First-principles data

crystal  system  method  remark  Δz of N from the topmost clean-surface atoms (positive outward) [Å]  closest nitrogen–molybdenum contact distance [Å]  d(N–N) to the nearest other atom of the adlayer [Å]  Bader effective charge of N [e]
subsurface N_i in Mo(111)  nitrogen overlayer of 9.7 atoms/nm² (5 per cell), most loosely bound atom at its most stable interstitial site 2.15–4.3 Å deep, others left adsorbed  rev-vdW-DF2  the layer reconstructs the surface, and other reconstructions may be lower  -3.33  2.02  3.40  -1.41